r2SCAN gives Co at the (11-23)[1-100] symmetric tilt boundary in hexagonal close-packed Ru (solute coverage 1.21 atoms/nm²) (remark: this method missed its lab check) a segregation energy from its most stable site in bulk Ru (negative if bound) (most stable site) of -0.38 eV.